DFT results

Task: estimate the DFT-PBE result for an ultrathin sheet of InSbSeTe$_{2}$.
Answer: lattice constant a 4.225 Å, mean nearest-neighbour distance 2.949 Å and height difference Δz between the highest and lowest atoms 6.829 Å

Measurements on Ta2O5 (phase not stated) find an electronic permittivity of 4.84 (from refractive index squared) and a refractive index of 2.27 (at 488 nm).
Q: What does DFT-PBE give for Ta$_{2}$O$_{5}$ (ditantalum pentoxide) (space group Cmmm)?
A: The lowest optical-branch frequency at the BZ center (negative for an imaginary mode) is -28.01 cm^-1, the relative permittivity ε$_{r}$ (electronic contribution, averaged over directions) is 5.455 and the directionally averaged long-wavelength refractive index is 2.336.